First-principles data

Formula & Symmetry & Case & Theory & Result \\
\hline
BN & F-43m & recoiling N atom, bonded to 4 B, 184-atom cell at 0 K, kicked about 3° off [110], 33° from pointing at a bonded neighbour, on a line that passes 0.1 Å from the N atom 2.5 Å ahead & r2SCAN molecular dynamics & max. KE of any other atom (E_PKA = 11.9 eV) 2.0 eV; max. KE of any other atom (E_PKA = 17.2 eV) 3.0 eV; max. KE of any other atom (E_PKA = 20.6 eV) 3.5 eV; max. KE of any other atom (E_PKA = 24.8 eV) 4.2 eV; max. KE of any other atom (E_PKA = 27.1 eV) 4.5 eV; max. KE of any other atom (E_PKA = 29.7 eV) 4.9 eV \\
MoS2 & - & recoiling S atom, 2H polytype, bonded to 3 Mo, 150-atom cell at 0 K, at r2SCAN+rVV10's lattice, kicked about 3° off the line of one of its bonds, away from that neighbour, 98° from pointing at a bonded neighbour, 133° from the c axis, on a line that passes 0.2 Å from the S atom 4.8 Å ahead & r2SCAN molecular dynamics & max. KE of any other atom (E_PKA = 6.91 eV) 1.0 eV; max. KE of any other atom (E_PKA = 8.29 eV) 2.4 eV; max. KE of any other atom (E_PKA = 9.09 eV) 0.3 eV; max. KE of any other atom (E_PKA = 9.95 eV) 0.6 eV \\